{"formula": "Al4TeSeS2", "sg": "#160", "xc": "PBE+D3(BJ)", "directional harmonic mean hole mass ⟨1/mh*⟩⁻¹ [mₑ]": 0.303}
{"formula": "27R-carborundum", "case": "-1.6% uniaxial deformation along [11-20]", "xc": "GFN1-xTB (tight binding)", "directional harmonic mean hole mass ⟨1/mh*⟩⁻¹ [mₑ]": 1.068, "expt.": "unstrained SiC (α, P63mc): hole mass 1 m_e (weighted average)"}
{"formula": "SrCaHf2O6", "sg": "#123", "xc": "LDA+U", "remark": "doubtful", "directional harmonic mean hole mass ⟨1/mh*⟩⁻¹ [mₑ]": 1.242}
{"formula": "MgZnHf2O6", "sg": "#146", "xc": "PBEsol", "remark": "doubtful", "directional harmonic mean hole mass ⟨1/mh*⟩⁻¹ [mₑ]": 2.140}
{"formula": "TiGeO4", "sg": "R-3m", "case": "on the lattice of SnGeO4", "xc": "SCAN", "remark": "doubtful", "directional harmonic mean hole mass ⟨1/mh*⟩⁻¹ [mₑ]": 2.067}
{"formula": "Cs2LiGaH4F2", "sg": "#12", "case": "+1% uniaxial deformation along [001]", "xc": "GLLB-SC", "directional harmonic mean hole mass ⟨1/mh*⟩⁻¹ [mₑ]": 1.421}
{"formula": "HfPtS4", "sg": "P2/m", "case": "-3.6% biaxial strain in the (100) plane", "xc": "LDA", "directional harmonic mean hole mass ⟨1/mh*⟩⁻¹ [mₑ]": 0.568}
{"formula": "MgZn2Te3", "sg": "#44", "case": "under biaxial strain of +1% in the (001) plane", "xc": "PBEsol", "directional harmonic mean hole mass ⟨1/mh*⟩⁻¹ [mₑ]": 0.246, "total energy per atom referenced to zero strain [meV per atom]": 0.962, "half-trace of the in-plane stress tensor (compression negative) [GPa]": 0.515}
{"formula": "Ga2NBr", "sg": "#187", "xc": "r²SCAN+rVV10", "directional harmonic mean hole mass ⟨1/mh*⟩⁻¹ [mₑ]": 1.268}
{"formula": "CdHgMg2Se4", "sg": "#25", "xc": "r²SCAN", "remark": "doubtful", "directional harmonic mean hole mass ⟨1/mh*⟩⁻¹ [mₑ]": 0.348}
{"formula": "KScSiO4", "sg": "P63", "case": "on the lattice of KAlSiO4", "xc": "PBEsol", "directional harmonic mean hole mass ⟨1/mh*⟩⁻¹ [mₑ]": 2.841}
{"formula": "Zn5Se4Te", "sg": "#44", "xc": "optB88-vdW", "directional harmonic mean hole mass ⟨1/mh*⟩⁻¹ [mₑ]": 0.224, "Voigt–Reuss–Hill shear modulus [GPa]": 24.36, "Young's modulus E in the Hill approximation [GPa]": 63.55, "ν (Hill average)": 0.304, "polycrystalline longitudinal sound velocity [km/s]": 4.112}
{"formula": "Cd2YNbO6", "sg": "Cc", "xc": "PBE", "remark": "doubtful", "directional harmonic mean hole mass ⟨1/mh*⟩⁻¹ [mₑ]": 3.323}
{"formula": "SnGe2O6", "sg": "#5", "case": "(010) in-plane biaxial strain of +2%, no out-of-plane cell relaxation", "xc": "LDA", "remark": "doubtful: it relaxed to a cell whose proportions differ from the given one's by over 8%", "directional harmonic mean hole mass ⟨1/mh*⟩⁻¹ [mₑ]": 3.443, "total energy per atom referenced to zero strain [meV per atom]": 3.078, "half-trace of the in-plane stress tensor (compression negative) [GPa]": 1.836}
{"formula": "CaPbSn2O6", "sg": "#123", "xc": "MS2", "remark": "doubtful", "directional harmonic mean hole mass ⟨1/mh*⟩⁻¹ [mₑ]": 1.666}
{"formula": "InAlSb2", "sg": "#8", "case": "under biaxial strain of -1.5% in the (010) plane", "xc": "optB88-vdW", "directional harmonic mean hole mass ⟨1/mh*⟩⁻¹ [mₑ]": 0.133}